Calculated properties

Within scalar-relativistic ωB97M-V, an isolated pair of neutral N and Fe atoms (lowest electronic state found, relative to the separate atoms) (remark: not checked against measurements) is found to have a V(r = 0.9 Å) of 28.56 eV, a V(r = 1 Å) of 14.69 eV, a V(r = 1.1 Å) of 6.732 eV, a V(r = 1.2 Å) of 2.271 eV, a V(r = 1.3 Å) of 0.073 eV and a V(r = 1.4 Å) of -1.245 eV. an isolated pair of neutral Ge and Zr atoms (lowest electronic state found, relative to the separate atoms) was studied in scalar-relativistic r2SCAN (remark: not checked against measurements; r2SCAN's free Zr atom has a configuration that isn't the lowest in CCSD(T)), where its V(r = 1 Å) equals 148.9 eV, its V(r = 1.1 Å) equals 97.26 eV, its V(r = 1.2 Å) equals 63.58 eV, its V(r = 1.3 Å) equals 41.20 eV, its V(r = 1.4 Å) equals 26.38 eV and its V(r = 1.5 Å) equals 16.62 eV. Within scalar-relativistic PBE0, the isolated neutral Cs–W diatomic system (lowest-energy electronic solution found, vs. two non-interacting atoms) (remark: not checked against measurements; lacks spin-orbit coupling, which matters here) is found to have a V(r = 2 Å) of 5.526 eV, a V(r = 2.2 Å) of 2.163 eV, a V(r = 2.4 Å) of 0.607 eV, a V(r = 2.6 Å) of -0.214 eV and a V(r = 2.8 Å) of -0.687 eV. Within scalar-relativistic LDA, the isolated neutral Fe–W diatomic system (lowest-energy electronic solution found, vs. two non-interacting atoms) (remark: not checked against measurements) is found to have a V(r = 0.7 Å) of 679.0 eV, a V(r = 0.8 Å) of 373.2 eV and a V(r = 0.9 Å) of 210.3 eV. an isolated pair of neutral Ga and Pt atoms (lowest electronic state found, relative to the separate atoms) was studied in scalar-relativistic Hartree-Fock (remark: not checked against measurements), where its V(r = 0.8 Å) equals 489.4 eV and its V(r = 0.9 Å) equals 299.8 eV. the isolated neutral Y–Te diatomic system (lowest-energy electronic solution found, vs. two non-interacting atoms) was studied in scalar-relativistic LDA (remark: not checked against measurements), where its V(r = 2.4 Å) equals -4.719 eV. Within scalar-relativistic CCSD(T), the isolated neutral Ru–Tl diatomic system (lowest-energy electronic solution found, vs. two non-interacting atoms) (remark: not checked against measurements) is found to have a V(r = 0.7 Å) of 1286.6 eV, a V(r = 0.8 Å) of 758.0 eV, a V(r = 0.9 Å) of 459.9 eV and a V(r = 1 Å) of 289.1 eV. Within scalar-relativistic PBE0, the isolated neutral B–Cl diatomic system (lowest-energy electronic solution found, vs. two non-interacting atoms) (remark: not checked against measurements) is found to have a V(r = 0.7 Å) of 101.6 eV, a V(r = 0.8 Å) of 64.38 eV, a V(r = 0.9 Å) of 37.95 eV, a V(r = 1 Å) of 20.58 eV, a V(r = 1.1 Å) of 9.648 eV and a V(r = 1.2 Å) of 2.953 eV. the isolated neutral P–Cu diatomic system (lowest-energy electronic solution found, vs. two non-interacting atoms) was studied in scalar-relativistic ωB97M-V (remark: not checked against measurements), where its V(r = 0.2 Å) equals 8292.0 eV, its V(r = 0.25 Å) equals 5197.8 eV, its V(r = 0.3 Å) equals 3397.1 eV, its V(r = 0.35 Å) equals 2289.2 eV, its V(r = 0.4 Å) equals 1585.7 eV and its V(r = 0.45 Å) equals 1135.0 eV. Within scalar-relativistic LDA, an isolated pair of neutral Li and Nb atoms (lowest electronic state found, relative to the separate atoms) (remark: not checked against measurements) is found to have a V(r = 0.1 Å) of 8463.4 eV, a V(r = 0.125 Å) of 5847.3 eV, a V(r = 0.15 Å) of 4229.3 eV, a V(r = 0.2 Å) of 2457.9 eV, a V(r = 0.25 Å) of 1590.3 eV and a V(r = 0.3 Å) of 1097.6 eV. the isolated neutral S–Zr diatomic system (lowest-energy electronic solution found, vs. two non-interacting atoms) was studied in scalar-relativistic Hartree-Fock (remark: not checked against measurements), where its V(r = 0.5 Å) equals 1219.0 eV, its V(r = 0.6 Å) equals 696.8 eV, its V(r = 0.7 Å) equals 434.6 eV, its V(r = 0.8 Å) equals 284.0 eV, its V(r = 0.9 Å) equals 187.0 eV and its V(r = 1 Å) equals 121.3 eV. Within scalar-relativistic PBE0, the O–O pair (neutral atoms, isolated) (lowest-energy electronic solution found, vs. two non-interacting atoms) (remark: not checked against measurements) is found to have a V(r = 0.8 Å) of 13.80 eV, a V(r = 0.9 Å) of 2.501 eV, a V(r = 1 Å) of -2.814 eV and a V(r = 1.1 Å) of -4.941 eV. Within scalar-relativistic PBE0, an isolated pair of neutral Ne and Pt atoms (lowest electronic state found, relative to the separate atoms) (remark: not checked against measurements; lacks spin-orbit coupling, which matters here) is found to have a V(r = 1.5 Å) of 7.543 eV, a V(r = 1.6 Å) of 4.752 eV, a V(r = 1.8 Å) of 2.129 eV, a V(r = 2 Å) of 1.143 eV, a V(r = 2.2 Å) of 0.524 eV and a V(r = 2.4 Å) of 0.248 eV. the isolated neutral C–Cd diatomic system (lowest-energy electronic solution found, vs. two non-interacting atoms) was studied in scalar-relativistic ωB97M-V (remark: not checked against measurements), where its V(r = 1 Å) equals 45.16 eV, its V(r = 1.1 Å) equals 29.01 eV, its V(r = 1.2 Å) equals 18.68 eV, its V(r = 1.3 Å) equals 11.89 eV, its V(r = 1.4 Å) equals 7.369 eV and its V(r = 1.5 Å) equals 4.340 eV. the isolated neutral B–Zn diatomic system (lowest-energy electronic solution found, vs. two non-interacting atoms) was studied in scalar-relativistic ωB97M-V (remark: not checked against measurements), where its V(r = 1.4 Å) equals 4.797 eV, its V(r = 1.5 Å) equals 3.082 eV, its V(r = 1.6 Å) equals 1.779 eV, its V(r = 1.8 Å) equals 0.383 eV and its V(r = 2 Å) equals -0.138 eV. Within scalar-relativistic ωB97M-V, an isolated pair of neutral Cr and Rh atoms (lowest electronic state found, relative to the separate atoms) (remark: not checked against measurements) is found to have a V(r = 2 Å) of -1.156 eV. the isolated neutral Ag–Hg diatomic system (lowest-energy electronic solution found, vs. two non-interacting atoms) was studied in scalar-relativistic r2SCAN (remark: not checked against measurements), where its V(r = 1.5 Å) equals 37.84 eV, its V(r = 1.6 Å) equals 24.40 eV, its V(r = 1.8 Å) equals 9.741 eV, its V(r = 2 Å) equals 3.481 eV, its V(r = 2.2 Å) equals 0.908 eV and its V(r = 2.4 Å) equals -0.069 eV. an isolated pair of neutral Ti and In atoms (lowest electronic state found, relative to the separate atoms) was studied in scalar-relativistic LDA (remark: not checked against measurements), where its V(r = 0.6 Å) equals 1017.7 eV, its V(r = 0.7 Å) equals 580.0 eV, its V(r = 0.8 Å) equals 349.7 eV, its V(r = 0.9 Å) equals 221.9 eV, its V(r = 1 Å) equals 145.6 eV and its V(r = 1.1 Å) equals 97.07 eV. Within scalar-relativistic r2SCAN, the isolated neutral Al–Br diatomic system (lowest-energy electronic solution found, vs. two non-interacting atoms) (remark: not checked against measurements) is found to have a V(r = 0.5 Å) of 938.9 eV, a V(r = 0.6 Å) of 541.1 eV, a V(r = 0.7 Å) of 315.0 eV, a V(r = 0.8 Å) of 193.1 eV, a V(r = 0.9 Å) of 124.9 eV and a V(r = 1 Å) of 83.74 eV. Within scalar-relativistic r2SCAN, the isolated neutral Nb–Bi diatomic system (lowest-energy electronic solution found, vs. two non-interacting atoms) (remark: not checked against measurements; lacks spin-orbit coupling, which matters here) is found to have a V(r = 1.1 Å) of 198.4 eV, a V(r = 1.2 Å) of 133.6 eV, a V(r = 1.3 Å) of 90.82 eV, a V(r = 1.4 Å) of 61.72 eV, a V(r = 1.5 Å) of 41.62 eV and a V(r = 1.6 Å) of 27.35 eV. the isolated neutral Zn–Mo diatomic system (lowest-energy electronic solution found, vs. two non-interacting atoms) was studied in scalar-relativistic CCSD(T) (remark: not checked against measurements), where its V(r = 2.2 Å) equals 0.712 eV, its V(r = 2.4 Å) equals 0.034 eV and its V(r = 2.6 Å) equals -0.222 eV. Within scalar-relativistic LDA, the isolated neutral Ag–In diatomic system (lowest-energy electronic solution found, vs. two non-interacting atoms) (remark: not checked against measurements) is found to have a V(r = 1.4 Å) of 44.89 eV, a V(r = 1.5 Å) of 28.19 eV, a V(r = 1.6 Å) of 17.16 eV, a V(r = 1.8 Å) of 5.331 eV, a V(r = 2 Å) of 0.339 eV and a V(r = 2.2 Å) of -1.703 eV. the isolated neutral C–Ba diatomic system (lowest-energy electronic solution found, vs. two non-interacting atoms) was studied in scalar-relativistic CCSD(T) (remark: not checked against measurements), where its V(r = 0.15 Å) equals 10868.8 eV, its V(r = 0.2 Å) equals 6257.7 eV, its V(r = 0.25 Å) equals 3866.1 eV, its V(r = 0.3 Å) equals 2548.0 eV, its V(r = 0.35 Å) equals 1775.5 eV and its V(r = 0.4 Å) equals 1283.9 eV. Within scalar-relativistic CCSD(T), the isolated neutral B–Lu diatomic system (lowest-energy electronic solution found, vs. two non-interacting atoms) (remark: not checked against measurements) is found to have a V(r = 0.15 Å) of 10520.9 eV, a V(r = 0.2 Å) of 5795.7 eV, a V(r = 0.25 Å) of 3506.0 eV, a V(r = 0.35 Å) of 1544.9 eV, a V(r = 0.4 Å) of 1073.5 eV and a V(r = 0.45 Å) of 762.0 eV.